Compound & Symmetry & System & Functional & Remark & ω$_{max}$(Γ) [cm⁻¹] \\
\hline
O$_4$Ru & No. 121 & under 3 GPa pressure & r2SCAN+D3(BJ) & without LO-TO splitting & 971 \\